crystal & system & method & remark & atomic spin population (Voronoi partitioning) [electrons] \\
\hline
4H-carborundum & B$_\text{Si}$–V$_\text{C}$ pair, 4H polytype, charge 0, spin 1/2, on the hexagonal site of C and the quasi-cubic site of Si, about Cs symmetry, nucleus: C with 4 Si at 1.88 Å, 1.88 Å from the atom with the most spin, mean of 2 alike & r2SCAN on HSE06 geometries & - & 0.034 \\
elemental silicon-I & Au$_\text{Si}$–C$_\text{i}$ pair, charge 0, spin 3/2, about Cs symmetry, nucleus: Si with 4 Si at 2.32 to 2.36 Å, 3.31 Å from the atom with the most spin, mean of 2 alike & r2SCAN on HSE06 geometries & a state with opposed spins is lower; the ground state is unsure & 0.054 \\